Computed values

1. WNb3S7Se in P3m1, +1% biaxial strain in the (0001) plane, other dimensions held: optB88-vdW theoretical band gap 0.0 eV
2. Cd₂PbSSe₂ in I-4m2: revPBE+D3(BJ) average electron effective mass 0.24 mₑ